First-principles data

C8H26Al2N4 (P-1) by evGW@r2SCAN => calculated E_g^dir 7.057 eV
BeCdZnSe3 (Imm2) by HSE06 => calculated E_g^dir 2.522 eV
CH3Cl (Cmc21), at 3 GPa by r2SCAN0 => calculated E_g^dir 8.519 eV
silver hafnium fluoride Ag3HfF7 (Cm), +2.4% uniaxial strain along [100] by PBEsol => calculated E_g^dir 1.428 eV
Sr2Ca4SeTe5 (C2/m) by HSE06 => calculated E_g^dir 3.033 eV, directionally averaged hole effective mass (harmonic mean) 0.355 mₑ
Sc2Al3BN6 (R3), +3% biaxial strain in the (0001) plane by HSE06 => calculated E_g^dir 4.482 eV, directionally averaged hole effective mass (harmonic mean) 0.739 mₑ
scandium gallium aluminum nitride ScGa2AlN4 (I-4) by HSE06 => calculated E_g^dir 4.429 eV
SrSiO3 (Pm-3m) by r2SCAN0 => calculated E_g^dir 7.010 eV